DFT results

According to DD-PBE0, N on O's site in amorphous InGaZnO4 (at an O site originally bonded to Ga at 1.85 Å, Ga at 1.86 Å, Zn at 2.11 Å) (remark: a learned potential made the glass; not checked against measurements, and a related check on crystals missed; one site in one model) has a reaction energy Er for occupying the vacant O site from ½N₂ (charge state going from 0 to -1, electron chemical potential at the CBM, negative if downhill) of -0.14 eV and a reaction energy Er for occupying the vacant O site from ½N₂ (charge state going from +2 to -1, electron chemical potential at the CBM, negative if downhill) of -1.08 eV.